First-principles data

| formula | method | remark | Rh Hirshfeld charge (product) [e] |
|---|---|---|---|
| gas-phase oxidative addition of CH3CH2I to RhCl3 to form Rh(C2H5)Cl3I | ωB97X-D3(BJ) | a species has a lower, rearranged form | 0.40 |